{"compound": "AlGa3Sb4", "space_group": "Amm2", "system": "at a pressure of 1.5 GPa", "method": "PBEsol", "calculated Eg (direct) [eV]": 0.311}